Relaxed structures from a DFT study of Al on Si's site next to B on Si's site in Si2N2O (Cmc21)

They can include metastable forms, forms that only their symmetry keeps from distorting, and reference structures, such as a clean host or a free molecule. Many lattices were held, and may come from another functional. Learned potentials proposed many of the starting structures, and made any amorphous part.

A supercell with the defect (1 Al, 1 B, 64 N, 32 O and 62 Si atoms, net moment 2 μB), relaxed in HSE06:
160
Lattice="4.4423 8.2515 -9.7118 -4.4423 -8.2515 -9.7118 -13.327 -2.7505 0" pbc="T T T"
N -1.964 -0.649 -18.664
Si -11.751 -3.584 -17.001
Si -10.465 -0.826 -16.996
Si -7.314 -0.82 -16.998
Si -1.574 -0.818 -16.995
O -13.328 -3.903 -16.769
O -8.888 -1.122 -16.746
N -6.928 0.692 -16.255
N -1.935 0.697 -16.253
N -11.379 -2.075 -16.243
N -6.409 -2.077 -16.24
N -2.505 -2.055 -16.235
Si -10.461 -4.67 -14.57
Si -7.314 -4.69 -14.583
Si -11.754 -1.921 -14.571
Si -6.036 -1.925 -14.568
Si -2.884 -1.92 -14.561
Si -10.475 0.837 -14.576
Si -7.324 0.837 -14.586
Si -1.575 0.829 -14.574
O -8.899 1.167 -14.361
O -8.881 -4.37 -14.321
O -4.461 -1.61 -14.32
O -0.001 1.14 -14.331
N -10.843 -6.172 -13.806
N -6.384 -3.464 -13.827
N -11.368 -3.423 -13.81
N -2.515 -3.432 -13.805
N -10.847 -0.667 -13.816
N -6.97 -0.677 -13.843
N -1.953 -0.68 -13.814
N -6.395 2.063 -13.809
N -2.489 2.061 -13.798
Si -5.996 -3.544 -12.157
Si -7.33 -0.823 -12.165
Si -7.325 -6.371 -12.137
Si -10.471 -6.312 -12.141
Si -11.737 -3.572 -12.134
Si -2.867 -3.583 -12.127
Si -10.474 -0.808 -12.145
Si -1.56 -0.835 -12.143
Si -6.013 1.908 -12.135
Si -2.86 1.909 -12.127
Si -1.582 4.678 -12.138
Si 1.563 4.689 -12.14
O -8.888 -6.616 -11.896
O -13.311 -3.91 -11.91
O -4.452 -3.939 -11.871
O -8.905 -1.113 -11.911
O -4.435 1.59 -11.896
O -0.008 4.377 -11.898
N -6.429 -2.084 -11.484
N -15.265 -7.575 -11.383
N -11.363 -7.568 -11.386
N -10.794 -4.802 -11.382
N -11.368 -2.065 -11.383
N -2.486 -2.075 -11.387
N -10.862 0.691 -11.382
N -6.936 0.67 -11.381
N -1.916 0.676 -11.381
N -6.38 3.424 -11.385
N -2.49 3.426 -11.383
N 1.947 6.198 -11.38
N -6.887 -4.854 -11.256
Si -16.181 -10.177 -9.714
Si -14.864 -7.429 -9.715
Si -11.719 -7.408 -9.711
Si -6.011 -7.389 -9.697
B -7.312 -4.776 -9.655
Si -10.312 -4.672 -9.727
Si -11.692 -1.926 -9.703
Al -6.016 -1.887 -9.731
Si -2.837 -1.923 -9.701
Si -7.349 0.831 -9.706
Si -1.523 0.817 -9.711
Si -10.467 0.857 -9.716
Si -6.01 3.565 -9.71
Si -2.858 3.566 -9.711
Si -1.578 6.33 -9.711
Si 1.567 6.349 -9.708
O -8.705 -4.43 -9.585
O -13.293 -7.099 -9.48
O -4.429 -7.105 -9.476
O 0.055 1.114 -9.453
O -8.91 1.252 -9.522
O -4.433 3.87 -9.464
O -0.007 6.665 -9.481
O -4.372 -1.644 -9.393
N -15.255 -8.936 -8.962
N -11.373 -8.925 -8.955
N -10.774 -6.169 -8.971
N -6.913 -6.107 -8.991
N -6.517 -3.59 -8.968
N -11.237 -3.422 -8.951
N -2.436 -3.435 -8.96
N -10.799 -0.658 -8.95
N -1.886 -0.688 -8.962
N -6.398 2.066 -8.954
N -2.455 2.061 -8.96
N -6.925 4.819 -8.959
N -1.949 4.821 -8.957
N 1.928 4.84 -8.952
N -7.06 -0.651 -8.924
Si -10.432 -6.328 -7.293
Si -7.298 -6.312 -7.316
Si -11.705 -3.581 -7.297
Si -6.057 -3.608 -7.258
Si -2.871 -3.574 -7.312
Si -10.463 -0.81 -7.269
Si -7.348 -0.804 -7.275
Si -1.536 -0.84 -7.292
Si -6.012 1.915 -7.288
Si -2.857 1.903 -7.297
Si -1.582 4.671 -7.285
Si 1.561 4.689 -7.28
O -4.468 -3.892 -7.154
O -8.862 -6.663 -7.065
O -13.284 -3.91 -7.075
O -4.433 1.594 -7.06
O -0.01 4.363 -7.035
O -8.907 -1.128 -6.947
N -15.315 -7.577 -6.528
N -10.797 -4.823 -6.525
N -6.948 -4.836 -6.492
N -11.387 -2.065 -6.532
N -6.426 -2.085 -6.549
N -2.477 -2.077 -6.535
N -10.85 0.697 -6.522
N -6.929 0.687 -6.506
N -1.933 0.667 -6.527
N -6.383 3.429 -6.53
N -2.494 3.413 -6.536
Si -11.753 -1.927 -4.859
Si -6.032 -1.924 -4.872
Si -2.874 -1.919 -4.869
Si -10.468 0.833 -4.851
Si -1.568 0.822 -4.856
Si -10.455 -4.682 -4.848
Si -7.319 -4.686 -4.827
Si -7.32 0.833 -4.848
O -4.453 -1.603 -4.659
O -8.887 -4.363 -4.58
O 0 1.142 -4.604
O -8.895 1.153 -4.605
N -11.378 -3.434 -4.103
N -6.394 -3.429 -4.1
N -2.506 -3.42 -4.101
N -10.838 -0.68 -4.101
N -6.938 -0.679 -4.101
N -1.958 -0.678 -4.095
N -2.49 2.068 -4.083
Si -11.74 -3.583 -2.428
Si -10.455 -0.829 -2.433
Si -7.31 -0.824 -2.429
Si -1.56 -0.83 -2.429
O -13.318 -3.895 -2.191
O -8.882 -1.14 -2.192
N -11.369 -2.075 -1.675
N -6.4 -2.069 -1.669
N -1.929 0.693 -1.667
